Calculated properties

Within RPBE, a (010)-oriented surface of Y3Co [No. 62] (remark: on (010), next to Y) is found to have a DFT-RPBE H2O dissociation barrier relative to the adsorbed molecule of 0.19 eV and a transition-state energy E_TS for dissociative adsorption of H2O with the RPBE functional of -0.49 eV.
A (114)-oriented surface of La3Ag4Si4 [No. 71] was studied in RPBE (remark: on (114), O next to La, H to La and Si), where its DFT-RPBE H2O dissociation barrier relative to the adsorbed molecule equals 0.38 eV and its transition-state energy E_TS for dissociative adsorption of H2O with the RPBE functional equals -0.18 eV.